Al₃Ta thermal ALD (TaI₅/purge/Al(N(CH₃)₂)3/purge/H₂/purge) on the Al-terminated (110) surface of Al₃Ta, doses: 10 Pa for 2 s then 100 Pa for 10 s then 100 Pa for 10 s, with 5 s purges / a mean-field microkinetic model on r2SCAN+rVV10//rev-vdW-DF2 (worse than guessing on published processes) (remark: this model missed its lab check; growth from the precursor alone may be false; some by-products' volatility is assumed; saturation is unsure, as dense layers rebuild the surface; no growth of Al3Ta, with solid TaC favoured; that may be false, as this functional puts deposition too far uphill; the amount may depend on the film's assumed reach; the co-reactant alone keeps depositing its own metal) / net Al growth per cycle (300 °C): -1.8 atoms/nm² / net Ta growth per cycle (300 °C): 0.00 atoms/nm²
the aqueous cleavage of the Si-N bond of Si(OH)2-NH in the ring Si(OH)2NH(SiH2NH)2 (a cluster model of silicon nitride) by acid hydrolysis with H3O⁺, 3 further explicit waters, etchant at 1 mol/L, a second alternative to the lowest path found, associative path / r2SCAN-D4/SMD//B3LYP-D4 (remark: this method missed its lab check; ωB97M-V's Si-N barriers are far below those from measured etch rates) / Gibbs energy barrier at 25 °C (largest rise from the reactants or any minimum reached first): 41.1 kJ/mol
clean Mo(110), Ru atom (bonded to 8 C, and to Mo of the surface) of intact adsorbed RuCpEt(CO)2, coverage 0.89 × 10¹⁴ cm⁻² / r2SCAN on r2SCAN+rVV10 geometries / Bader charge of Ru (ground state): 0.51 e / Bader charge of Ru (with the core hole, counting its charge): 0.17 e / adsorbate's gain of Bader electrons with the core hole (which overstates the charge transfer): 0.97
HF adsorbed on hydroxylated monoclinic HfO₂(-111), with 2.3 terminal OH, 2.3 bridging OH and 2.3 H₂O per nm², intact molecule, surface coverage 0.76 nm^-2 / r2SCAN+rVV10 (remark: not checked against measurements; at best metastable, as a reacted form is lower in r2SCAN+rVV10) / adsorption energy (negative if bound): -0.81 eV
formation of the [Si(C₆H₄O₂)(OH)₃]⁻ anion by H⁺ release from aqueous [Si(C₆H₅O₂)(OH)₃], ligand, in any protonation state: catecholate / PBE0-D3(BJ)/SMD//B3LYP-D4 with 12 explicit outer waters (remark: the same calculation in ωB97M-V/SMD missed its lab check; the method's mean absolute error on like measurements is 2.2 log units) / pKa at 25 °C: 4.1
Ga₂O₃ with an amorphous structure, reaction Ga-O + H2O → Ga-OH + H-O of one molecule with one Ga-O bond, at a typical 1.84 Å bond making Ga–O–Ga angles of 99° and 129°, target Ga bonded to 5 O, leaving O to 3 Ga / PBE0-D3(BJ) on r2SCAN+rVV10 geometries (remark: a learned potential made the glass; the attacked bond doesn't fully break) / calculated gap of the cell at Γ (at the transition state): 4.38 eV / calculated gap of the cell at Γ (in the product): 4.42 eV
polar orthorhombic (Pca21) ZrO2 with N on 1.56% of the anion sites and F on 1.56% of the anion sites, σ = 0, Zr₃₂O₆₂NF supercell / PBEsol / mean static permittivity (at fixed strain): 26.1 / static permittivity along the long axis a (at fixed strain): 22.6 / static permittivity along b (at fixed strain): 28.2 / static permittivity along the polar axis c (at fixed strain): 27.4
the reaction CH3OH* → CH3* + OH* on Ir(111) / r2SCAN+rVV10//rev-vdW-DF2 (remark: the same calculation in rev-vdW-DF2 missed its lab check) / activation barrier from the adsorbed reactant: 2.31 eV / energy of the transition state relative to the gas-phase reactant: 1.41 eV
amorphous Al₂O₃ surface with an OH density of 7.2 nm⁻², reaction PhCOOH → C7H5O2* + H* (by O-H scission; PhCOOH = benzoic acid), A = 1.11 nm² per cell / HSE06-D3(BJ)//r2SCAN+rVV10 (remark: not checked against measurements; one patch of a glass that a learned potential made; other bonds change too; the slab has a lower form) / reaction energy (from the separated reactants to the adsorbed products, with the surface annealed): -1.77 eV
substitutional N on the O site in amorphous Ga-Zn-O (Ga:Zn = 1:1), O site originally coordinated by two Ga at 1.83 and 1.84 Å and one Zn at 1.98 Å / HSE06 (remark: a learned potential made the glass; not checked against measurements, and a related check on crystals missed; one site in one model) / reaction energy of filling the O vacancy (negative if favourable) (from ½N2, charge 0 when empty and -1 when filled, Fermi level at the conduction band minimum): -1.06 eV / reaction energy of filling the O vacancy (negative if favourable) (from ½N2, charge +2 when empty and -1 when filled, Fermi level at the conduction band minimum): -3.05 eV
amorphous SiO₂ with 4.1 × 10¹⁴ F atoms/cm², reaction RuO4 → RuO4* (with its Ru=O added across a bond of the surface's Si, which opens), A = 1.45 nm², P = 10 Pa / transition-state theory on r2SCAN+rVV10 (remark: this method missed its lab check on sticking probabilities; a higher saddle may lie on the way; an unconfirmed saddle; one patch of a glass that a learned potential made; the slab has a lower form; with estimated vibrations) / Arrhenius activation energy of the reaction from the adsorbed state (250 °C): 1.01 eV / log10 of the prefactor of the reaction from the adsorbed state in s⁻¹ (250 °C): 11.1 / log10 of the rate constant of the reaction from the adsorbed state in s⁻¹ (250 °C): 1.4 / log10 of the forward rate per site in s⁻¹, ignoring the reverse reaction (250 °C): -5.6
silicon (100) surface (2×1) whose dimers each carry one hydrogen atom and one NH₂ group, with all the groups on the same side of the row, Cl atom (no bond to the surface; accepting 2 H bonds from N) of reacted HCl (split into Cl (with no bond to the surface) and H (on N)), coverage 0.85 × 10¹⁴ cm⁻² / r2SCAN+rVV10 (remark: other products may be lower) / shortest hydrogen-bond length from H to its acceptor (accepted from N): 1.92 Å / height above the adsorbate-free surface's top heavy atom: -0.1 Å
clean W(110), (cyclopentadienyl)trimethoxohafnium adsorbed on a full inhibitor layer of acetylacetone (enol) (bound by Hacac → C5H7O2* + ½ H2; 2.7 per nm²), less one molecule per cell,, A = 1.48 nm² per cell / rev-vdW-DF2//r2SCAN+rVV10 (remark: not checked against measurements) / molecular adsorption energy (negative if bound): -1.88 eV
one oxygen atom introduced into the amorphous Ti₃₅Si₂₂N₄₃ structure, mean over cells, at the highest saddle of the easiest endless path / r2SCAN (remark: a learned potential made the glass) / distance from O to the nearest host atom: 1.79 Å / coordination number of O: 3.3
amorphous Ta2O5 with 4.7 OH per nm², reaction [C6H6N]* + MoCl5 → Cl* + [C6H6N]MoCl4* at a full inhibitor layer of aniline (bound by aniline + OH* → C6H6N* + H2O; 3.9 per nm²), 1.27 nm² cell, gas at 10 Pa / transition-state theory on HSE06-D3(BJ)//r2SCAN+rVV10 (remark: not checked against measurements; from a constrained structure, not a true saddle; in the adsorbed product the ligand only bridges to the surface; its electronic state is in doubt; one patch of a glass that a learned potential made; the adsorbed precursor is ionized, so this holds only at about one per cell; the product can fall back, so it assumes a further step that takes 1 s; the slab has a lower form; the top may be a constrained point on the way into the layer; with estimated vibrations) / log10 of the net rate per site in s⁻¹, ignoring competing reactions (250 °C): -5.5 / log10 of the net rate per site in s⁻¹, ignoring competing reactions (400 °C): -7.2 / log10 of the net rate per site in s⁻¹, ignoring competing reactions (550 °C): -8.3
F on O's site in amorphous In-Ga oxide (In:Ga = 1:1), at an O site originally bonded to Ga at 1.82 Å, Ga at 2.01 Å, In at 2.16 Å, In at 2.20 Å / HSE06 (relaxed in HSE06) (remark: a learned potential made the glass; not checked against measurements; one site in one model) / reaction energy of filling the O vacancy (negative if favourable) (from ½F2, charge 0 when empty and +1 when filled, Fermi level at the conduction band minimum): -4.09 eV / reaction energy of filling the O vacancy (negative if favourable) (from ½F2, charge +2 when empty and +1 when filled, Fermi level at the conduction band minimum): -3.60 eV